First-principles data

## NbMo3 (Immm, No. 71)
r²SCAN results
V/N: 16 Å³/atom

## CoIrGe2 (Pmn2_1, No. 31), -1% [010] uniaxial strain
GGA-PBEsol results
V/N: 14 Å³/atom